DFT results

[GGA-PBE] Sn4Te3Se in Pm-3m: ρ_calc = 6.140 g/cm^3, mean nearest-neighbor separation = 3.164 Å, lattice parameter a = 6.327 Å, Te–neighbour distance averaged over the 6 closest atoms = 3.164 Å, Se–neighbour distance averaged over the 6 closest atoms = 3.164 Å
[GGA-PBEsol] MgCd2ZnTeS3 in #1: ρ_calc = 4.502 g/cm^3, mean nearest-neighbor separation = 2.433 Å, lattice parameter a = 5.846 Å, lattice constant b = 5.857 Å, c-axis lattice parameter = 7.087 Å, Te–neighbour distance averaged over the 4 closest atoms = 2.714 Å
[GGA-PBEsol] AlScO3 in #155: ρ_calc = 3.959 g/cm^3, mean nearest-neighbor separation = 1.956 Å, lattice parameter a = 5.068 Å, c-axis lattice parameter = 13.57 Å, Al–neighbour distance averaged over the 6 closest atoms = 1.952 Å [experiment: AlScO3 (perovskite, Pnma): density = 4.28 g/cm³]
[GGA-PBE] BAl3N4 in #8: ρ_calc = 3.251 g/cm^3, mean nearest-neighbor separation = 1.747 Å, lattice parameter a = 10.97 Å, lattice constant b = 2.999 Å, c-axis lattice parameter = 10.38 Å, lattice angle β of the conventional cell = 117.9 deg